Calculations on an O atom (bonded to 1 In, 1 Ga and 1 Zn; 2.06 Å from the defect) at interstitial H (charge -1; as a hydroxyl; nearest metals Ga at 2.4 Å, Zn at 2.7 Å, In at 2.7 Å, Ga at 2.9 Å and Ga at 3.0 Å) in InGaZnO4 in the amorphous state with r2SCAN (remark: not checked against measurements; a learned potential made the glass; metals trap two of the electrons, and in HSE06 such forms are almost never as stable as charge +1; includes a lasting rearrangement of the glass; without the cell's charged background, about 0.2 eV higher per unit of positive charge; with the core hole its sign may differ) yield an initial-state chemical shift of the O 1s binding energy from its mean in the defect-free film of 0.09 eV and an O 1s binding energy shift in the initial-state approximation, relative to the same atom without the defect of 0.04 eV. Calculations on the silyl-transfer reaction CuCl + Si2Cl6 → Cu(SiCl3) + SiCl4 in the gas phase with transition-state theory with Eckart tunneling on ωB97M-V//ωB97X-D3(BJ) (remark: not checked against measurements; overstated, as the saddle lies below the reactants) yield a log10 P_rxn (per collision, T = 100 °C, high-pressure limit) of -4.9, a log10 P_rxn (per collision, T = 200 °C, high-pressure limit) of -4.9, a log10 P_rxn (per collision, T = 300 °C, high-pressure limit) of -4.8 and a log10 P_rxn (per collision, T = 400 °C, high-pressure limit) of -4.7. Calculations on a surface Ru atom (bonded to 4 H and 9 Ru; 0.1 Å above the adsorbate-free surface's top heavy atom) beside adsorbed atomic N on H_fcc/Ru(0001) at θ_H = 1 (areal coverage of 0.99 per square nanometer) with r2SCAN ΔSCF on r2SCAN+rVV10 geometries (remark: at best metastable, as a reacted form is lower; a bond of the surface opens) yield a Ru 3d5/2 BE (vs. EF, one-point calibration to experiment) of 279.93 eV, a Ru 3d5/2 core-level shift with respect to the substrate line of -0.07 eV, a Ru 3d5/2 CLS in the initial-state approximation, relative to the substrate peak of -0.17 eV and a final-state term of ΔEB(Ru 3d5/2) relative to the substrate peak of 0.10 eV. Calculations on the reaction O(surface) + F2(g) → 2 F(surface) + 1/2 O2(g) on anatase TiO2(101) after O-to-F exchange of 2.6 O atoms/nm² (2 F per O removed), starting from the clean surface (A = 1.16 nm² per surface cell) with RPBE//r2SCAN+rVV10 (remark: not checked against measurements) yield an average ΔE of reaction over the coverage range from zero to the present coverage of -4.09 eV. Calculations on gaseous TiOI (name: iodooxotitanium) with B2GP-PLYP-D3(BJ)//ωB97X-D3(BJ) (remark: not checked against measurements; probably a little low, as the bonds to iodine come out too short) yield a negative-ion vertical detachment energy of 1.56 eV. Calculations on the reaction Ge-O-H* + HfCl4 → Ge-O-HfCl3* + HCl (next cycle's ligand exchange; following O-H* + GeCl4 → O-GeCl3* + HCl and then O-GeCl3* + H2O → O-GeCl2(OH)* + HCl and then O-GeCl2(OH)* + H2O → O-GeCl(OH)2* + HCl and then O-GeCl(OH)2* + H2O → O-Ge(OH)3* + HCl; the grafted Ge is bonded to one O of the surface) on α-cristobalite SiO2(101) with 4.9 single silanols per nm² (1.63 nm² cell) with RPBE//r2SCAN+rVV10 (remark: r2SCAN+rVV10 missed its lab check on barriers) yield a barrier height referenced to the adsorbed state of 0.85 eV, a TS energy vs. separated reactants of 0.70 eV, an Ea,rev (from adsorbed products) of 0.26 eV and an effective energy barrier including the desorption step (largest climb from any state to any later state) of 0.85 eV. With HSE06, we obtain for Y on the Si site (YSi) in 4H-SiC (4H polytype, charge 0, spin 1/2, on the quasi-cubic site of Si, about Cs symmetry, nucleus: Si with 4 C at 1.87 to 1.89 Å, 4.46 Å from the atom with the most spin, mean of 2 alike) (remark: rough, as it's sensitive to the k-mesh; the isotropic part lacks core polarization) an isotropic hyperfine interaction with the ²⁹Si nucleus of -2.17 MHz and a silicon-29 dipolar hyperfine coupling constant (A∥ − A_iso)/2 of -2.73 MHz. Calculations on the reaction In(CH3)* + 2 F* → In vacancy + InF2(CH3)(g) at a top In atom (originally bonded to 6 F) on InF3(01-12) (1.17 nm² cell) with rev-vdW-DF2//r2SCAN+rVV10 (remark: not checked against measurements) yield an energy change on desorption of the etch product of 3.27 eV. Calculations on the gas-phase reaction W(NEtMe)6 → W(NEtMe)5 + NEtMe with PBE0-D3(BJ) yield a length of the W-N bond to the dissociating ligand before dissociation of 2.031 angstrom, a Σ(Wiberg-Mayer bond orders) to the leaving ligand of 0.86, a relaxed force constant of the dissociating bond of 270 N/m, a Q_Bader(L), L = leaving ligand, reactant geometry of -0.46 e and a non-ZPE-corrected dissociation energy to fragments in their unrelaxed geometries of 329 kJ mol⁻¹. Calculations on the band of the Al-O stretch of OH bonded to two Al (the lower in wavenumber of 2 such; 2 modes per cell) at the reacting site after the step O-H* + MoOCl4 → O-MoOCl3* + HCl on hydroxylated α-Al2O3(0001) surface with 15.3 bridging OH groups per nm² (A_cell = 1.4 nm²) with r2SCAN+rVV10 (remark: the product may have lower forms) yield an average length of the bonds undergoing the stretching vibration of 1.803 angstrom and a Cartesian force constant of the bonded pair projected onto the bond axis of 11.6 eV/Å². Calculations on a short-circuited Al(001)/PbZr0.5Ti0.5O3(001)/Al(001) capacitor with a tetragonal P4mm film (17 cation planes thick, ending in (Zr,Ti)O2, ordered alloy, fcc Al strained to fit the film, abrupt single-domain model) with r2SCAN+rVV10 (remark: not checked against measurements; carriers spilled into the film in r2SCAN+rVV10, so barriers and fields reflect a pinned band edge, not the interface) yield a Pz(E = 0) of the mid-film structure of 90.1 μC cm⁻² and an electric displacement field (D) at the film midplane of 91.5 μC cm⁻². With LDA, we obtain for C-alloyed polar Pca2₁ ZrO2 with C on 3.12% of cation sites (mechanically free, single Zr31CO64 SQS, monodomain, long axis as 1, polarization as 3, sign of P taken from the fluorite reference) (remark: not checked against measurements) an e33 of -1.38 C m⁻², an e31 of -0.98 C m⁻², an e32 of -1.44 C m⁻², an e15 of -0.14 C m⁻² and an e24 of 0.66 C m⁻². Calculations on an O atom (bonded to 4 In; 2.66 Å from the defect) at an O vacancy (charge +2; the missing O was bonded to 4 In; nearest metals In at 2.5 Å, In at 2.6 Å, In at 2.6 Å, In at 2.8 Å and In at 3.3 Å) in In2O3 in the amorphous state with HSE06 on r2SCAN geometries (remark: such values missed their lab check; a learned potential made the glass) yield a C_Q(¹⁷O) of 3.73 MHz. With HSE06 ΔSCF, we obtain for the mean line of the regular Si atoms inside the Si in a stack of nitrided SiO2 layer on (110)-oriented Si (remark: one small model of the interface) a Si 2p BE (vs. Si VBM, calibrated to one measured line) of 99.13 eV. Calculations on the gas-phase dissociative electron attachment e⁻ + TiF3(NH2) → TiF2(NH2) + F⁻ with PBE0-D3(BJ)//ωB97X-D3(BJ) (remark: not checked against measurements) yield a thermochemical threshold Eth(0 K) of 2.42 eV. Calculations on the H–H complex (H_i–H_i) in cubic Sc2O3 (space group No. 206) (charge-state-specific ground-state geometry) with HSE06 (remark: not checked against measurements) yield a lowest eigenvalue of the elastic dipole tensor in charge state 0 (positive for lattice expansion) of 3.0 eV, a P2 (q = 0), elastic dipole tensor eigenvalue with P1 ≤ P2 ≤ P3 (positive for expansion) of 5.3 eV and a highest principal component of the elastic dipole tensor, P_max (charge state 0, positive for expansion of the host) of 6.2 eV. Calculations on a free pair of neutral argon and osmium atoms (head-on impact, CM-frame energies, lowest electronic state obtained) with scalar-relativistic Hartree-Fock (remark: not checked against measurements) yield a minimum internuclear distance at a collision energy of 300 eV of 0.844 angstrom, a minimum internuclear distance at a collision energy of 1000 eV of 0.606 angstrom and a minimum internuclear distance at a collision energy of 3000 eV of 0.428 angstrom. Calculations on an In atom (bonded to H and 3 Cl) of intact adsorbed InCl3 on Si(100)-(2×1) with the dangling bond of every dimer atom saturated by one H (areal coverage of 0.85 per square nanometer) with HSE06 ΔSCF on r2SCAN+rVV10 geometries (remark: not checked against measurements; at best metastable, as a reacted form is lower; less sure, as electrons probably drifted into a level that the hole pulls down) yield an In 3d5/2 XPS peak shift in binding energy, referenced to In with 3 bonded Cl neighbours in InCl3 vapour of -2.72 eV. With optB88-vdW//rev-vdW-DF2, we obtain for NO adsorbed on the Al-terminated θ-CuAl2(001) surface (remark: the same calculation in rev-vdW-DF2 missed its lab check; some starts fell apart, so it may be short-lived) a ΔE_ads (negative for stable adsorption) of -3.49 eV and a formation energy relative to NH3(g), H2O(g) and H2(g) of 0.61 eV. Calculations on V_O near the a-Al2O3/a-InGaZn4O7 interface (at a depth of 3.0 Å in amorphous Al2O3 from interface 2, 3-fold coordinated by Al) with HISS (remark: one site in one model; a metastable level in HSE06; the same calculation in HSE06 missed its lab check) yield an ε(+1/0) − E_VBM, a-InGaZn4O7 of 3.20 eV. With CCSD(T)//PBE0-D3(BJ), we obtain for the gas-phase reaction TaEt5 + HF → TaEt4F + C2H6 a reaction enthalpy ΔHr at T = 298 K of -213.2 kJ mol⁻¹. Calculations on one Ni atom on free-standing pristine monolayer h-BN with HSE06+rVV10 on r2SCAN+rVV10 geometries (remark: the same calculation in r2SCAN+rVV10 missed its lab check) yield an Eb at the lowest-energy site, relative to the free atom (positive = bound) of 0.23 eV and an ETS (through-sheet penetration, free atom = 0) of 5.65 eV. Calculations on B-site Cd substitutional in a freestanding hexagonal BN sheet with HSE06 (remark: the electrons may not be bound; such values missed their lab check) yield an E(-/2-) - E_VBM of 6.62 eV and a defect level ε(-1/-2) with respect to the vacuum level of 0.06 eV. With HSE06-D3(BJ)//r2SCAN+rVV10, we obtain for the reaction Pb* + F* + CH4(g) → Pb(CH3)* + HF(g) at a top Pb atom (originally bonded to 7 F) on β-PbF2(111) (1.35 nm² cell) (remark: not checked against measurements) a reaction energy of the ligand's uptake of 2.62 eV. Calculations on a substitutional nitrogen impurity (N_O) in amorphous In-Ga-Zn-O of composition In:Ga:Zn = 1:1:2 (O site originally coordinated by two Ga at 1.86 and 1.88 Å and one Zn at 1.99 Å) with HSE06 (relaxed in HSE06) (remark: a learned potential made the glass; not checked against measurements, and a related check on crystals missed; one site in one model) yield an E_CBM - E(0/-) of 0.82 eV and an E(0/-) - E_VBM of 1.64 eV. Calculations on dissociative attachment (e + VO → V⁻ + O, gas phase) with CCSD(T)//ωB97X-D3(BJ) (remark: not checked against measurements; some of this molecule's thresholds have a large triples correction) yield a thermochemical threshold Eth(0 K) of 6.12 eV. Calculations on an O atom (bonded to 4 In; 2.84 Å from the defect) at an O vacancy holding two H (charge 0; as two H on metals; the missing O was bonded to 1 In and 2 Ga; nearest metals Ga at 1.8 Å, In at 2.1 Å, Ga at 2.9 Å, Ga at 3.0 Å and Ga at 3.3 Å) in indium gallium oxide (amorphous, 1 In per 1 Ga) with r2SCAN (remark: not checked against measurements; a learned potential made the glass; includes a lasting rearrangement of the glass; with the core hole its sign may differ) yield an initial-state chemical shift of the O 1s binding energy from its mean in the defect-free film of 0.33 eV and an O 1s binding energy shift in the initial-state approximation, relative to the same atom without the defect of -0.03 eV. Calculations on ML SnTe (structure type: SnS) (at +4% strain along the armchair axis with the other axis held, uniform polarization reversal at fixed lattice) with LDA (remark: not checked against measurements) yield a barrier to polarisation reversal of 9.20 meV per 4-atom cell. With r2SCAN ΔSCF, we obtain for an In atom (neighbours O at 2.03, 2.10, 2.25 and 2.26 Å; H at 1.85 Å; nearest metal Zn at 3.10 Å; 1.85 Å from the defect) at an O vacancy holding one H (charge +1; as H on metal; the missing O was bonded to 3 In and 1 Zn; nearest metals In at 1.9 Å, In at 2.5 Å, In at 2.5 Å, Zn at 2.6 Å and In at 3.3 Å) in amorphous In-Ga-Zn oxide (In:Ga:Zn = 5:1:3) (remark: not checked against measurements; a learned potential made the glass; includes a lasting rearrangement of the glass; without the cell's charged background, about 0.2 eV higher per unit of positive charge) a ΔBE(In 3d) relative to the In mean in the defect-free film of 0.19 eV. With r2SCAN-D4//ωB97X-D3(BJ), we obtain for the gas-phase ion-pair formation e⁻ + B(vinyl)Cl2 → B(vinyl)Cl⁺ + Cl⁻ + e⁻ (remark: not checked against measurements) a thermochemical threshold Eth(0 K) of 8.29 eV. With r2SCAN+rVV10//rev-vdW-DF2, we obtain for the CH2NH/Rh(111) adsorption system (remark: the same calculation in rev-vdW-DF2 missed its lab check; the slab's lower magnetic state isn't used) a ΔE_ads (negative for stable adsorption) of -1.96 eV and a formation energy relative to CH4(g), NH3(g) and H2(g) of 0.73 eV. Calculations on the reaction O-Hf(C5H5)(NMe2)2* + O → O-Hf(C5H5)(NMe2)(NMeCH2)* + OH (hydrogen abstraction by a radical; following O-H* + HfCp(NMe2)3 → O-Hf(C5H5)(NMe2)2* + HNMe2; the grafted Hf is bonded to two O of the surface) on hydroxylated monoclinic HfO2(-111), with 2.3 terminal OH and 2.3 bridging OH per nm² (1.31 nm² cell) with HSE06-D3(BJ)//r2SCAN+rVV10 (remark: not checked against measurements) yield a reaction energy ΔE, separated reactants → separated products of -0.76 eV.